* monoclinic Au1 Ba3 Sr1 (Cm): DFT-r2SCAN volume scaling exponent of the magnetic moment 0.21
* MnFeGe (Pmmn): DFT-r2SCAN volume scaling exponent of the magnetic moment 0.58, K 111 GPa
* tetragonal Ce2 In1 Pd2 (P4/mbm): DFT-r2SCAN volume scaling exponent of the magnetic moment 1.34, K 75.7 GPa
* Cr3GeN (P-421m): DFT-r2SCAN volume scaling exponent of the magnetic moment 1.13, K 125 GPa
* tetragonal As2 Hf1 Sc2 (P4/mbm): DFT-r2SCAN volume scaling exponent of the magnetic moment 2.28, K 105 GPa
* orthorhombic Ce1 Ge2 Li1 (Pnma): DFT-r2SCAN volume scaling exponent of the magnetic moment 0.52, K 54.5 GPa
* Ce3Tl (Pm-3m): DFT-r2SCAN volume scaling exponent of the magnetic moment 1.10, K 40.2 GPa
* YbCoIn5 (P4/mmm): DFT-r2SCAN volume scaling exponent of the magnetic moment 4.14, K 64.5 GPa
* hexagonal Co2 Zn3 Zr3 (P-62m): DFT-r2SCAN volume scaling exponent of the magnetic moment 3.74, K 115 GPa
* Y4CoAg3 (P4/mmm): DFT-r2SCAN volume scaling exponent of the magnetic moment 0.90, K 72.3 GPa
* hexagonal Au1 In2 La6 (P-62m): DFT-r2SCAN volume scaling exponent of the magnetic moment 3.77, K 36.1 GPa
* Y2Co3Si5 (Ibam): DFT-r2SCAN volume scaling exponent of the magnetic moment 3.52, K 147 GPa
* YTa2Fe9 (R-3m): DFT-r2SCAN volume scaling exponent of the magnetic moment 1.01, K 163 GPa
* triclinic Cu5 Li2 O14 Si4 (P-1): DFT-r2SCAN volume scaling exponent of the magnetic moment 0.08, K 63.2 GPa
* hexagonal Pd6 V1 W1 (P-6m2): DFT-r2SCAN volume scaling exponent of the magnetic moment 1.72, K 212 GPa
* Ti3Sn (Cmcm): DFT-r2SCAN volume scaling exponent of the magnetic moment 1.25, K 116 GPa
* hexagonal Bi1 Cu1 Eu1 (P6_3/mmc): r²SCAN+rVV10 volume scaling exponent of the magnetic moment 0.01, K 46.9 GPa
* tetragonal Fe1 Pd2 Ti1 (P4/mmm): DFT-r2SCAN volume scaling exponent of the magnetic moment 0.97, K 172 GPa
* WMnNi2 (I4/mmm): DFT-r2SCAN volume scaling exponent of the magnetic moment 1.22, K 217 GPa
* Fe2Pd6Al (Fmmm): DFT-r2SCAN volume scaling exponent of the magnetic moment 0.22, K 171 GPa
* tetragonal Au2 Fe1 Pd2 (I4/mmm): DFT-r2SCAN volume scaling exponent of the magnetic moment 0.23, K 164 GPa
* tetragonal Sb1 Sc1 Ti1 (P4/nmm): DFT-r2SCAN volume scaling exponent of the magnetic moment 2.54, K 94.5 GPa
* orthorhombic Al4 Mn1 Rh3 (Pmmm): DFT-r2SCAN volume scaling exponent of the magnetic moment 1.34, K 172 GPa
* orthorhombic Co6 Ga1 Ti5 (Immm): DFT-r2SCAN volume scaling exponent of the magnetic moment 1.92, K 167 GPa
* monoclinic In1 Ni1 S2 (Cc): DFT-r2SCAN volume scaling exponent of the magnetic moment 0.40, K 70.7 GPa
* Mg2NiAuN (P4/mmm): DFT-r2SCAN volume scaling exponent of the magnetic moment 0.86, K 112 GPa
* monoclinic Al1 Ce2 Ge6 (C2/m): DFT-r2SCAN volume scaling exponent of the magnetic moment 0.65, K 73.7 GPa
* hexagonal B1 Fe4 Sc1 (P6/mmm): DFT-r2SCAN volume scaling exponent of the magnetic moment 0.79, K 161 GPa
* rhombohedral Co8 Mg1 Zr3 (R3m): DFT-r2SCAN volume scaling exponent of the magnetic moment 1.78, K 152 GPa
* orthorhombic Mn1 Ni1 P1 (Pnma): DFT-r2SCAN volume scaling exponent of the magnetic moment 0.97, K 135 GPa
* tetragonal Hf1 In1 Sc1 Zn1 (P4mm): DFT-r2SCAN volume scaling exponent of the magnetic moment 1.65, K 93.1 GPa
* Sc2AgSn (Fm-3m): DFT-r2SCAN volume scaling exponent of the magnetic moment 1.17, K 81.3 GPa